Simulation summary

(-111)-oriented monoclinic HfO2 after surface hydroxylation (2.3 × 10¹⁴ terminal and 2.3 × 10¹⁴ bridging OH groups/cm²), surface Hf atom (bonded to 6 O, and to N of the adsorbate; 1.5 Å below the adsorbate-free surface's top heavy atom) beside the adsorbed product of the step O-H* + O-Zr(C5H5)(NMe2)2* → (O)2Zr(C5H5)(NMe2)* + HNMe2 (earlier: ZrCp(NMe2)3 binds at O-H and loses NMe2 as HNMe2), coverage 0.76 × 10¹⁴ cm⁻² | r2SCAN+rVV10 (remark: the product may have lower forms) | smallest bonded Hf–O distance 2.10 Å | longest Hf–O bond length 2.19 Å | Hf(surface)-N(adsorbate) bond distance 2.32 Å